Computed values

With r²SCAN, we obtain for Zr at the Cu(111)/β-Si$_3$N$_4$(0001) coincidence interface (most stable site, one solute atom per 0.50 nm², matched at 9:1 surface cells, rotated by 0°, Si3N4 strained by -0.3% and -0.3%) (remark: an idealized interface, with no sites tried inside the Si3N4) a distance from the Zr solute to the nearest N atom of 2.16 angstrom, a distance from the Zr solute to the nearest Cu atom of 2.61 angstrom, a distance from the Zr solute to the nearest Si atom of 2.81 angstrom, a Bader charge on the Zr solute atom of 1.86 e, a Hirshfeld magnetic moment of the Zr solute of 0.00 Bohr magnetons and a Voronoi volume of the Zr solute of 13.7 Å^3.
Calculations on interfacial Zr in the Cu(111)/N-TaN(0001) coincidence interface (N-terminated TaN, WC structure type) (most stable site, one solute atom per 0.66 nm², matched at 4:3 surface cells, rotated by 30°, TaN strained by -0.6% and -0.6%) with r²SCAN (remark: an idealized interface, with no sites tried inside the TaN; the two sides sheared, so it depends on the coverage) yield a distance from the Zr solute to the nearest N atom of 2.08 angstrom, a distance from the Zr solute to the nearest Cu atom of 2.59 angstrom, a Bader charge on the Zr solute atom of 1.93 e and a Voronoi volume of the Zr solute of 11.6 Å^3.